At the GGA-PBEsol level, Pb at the Ti position (PbTi) in Ba₂TiNbO₆ (space group Fm3̄m) (1 in 4) shows a lattice parameter a of 8.221 Å, a mean distance between the dopant and its 6 nearest neighbours of 2.315 Å and a relative change in volume per atom of 6.684 %.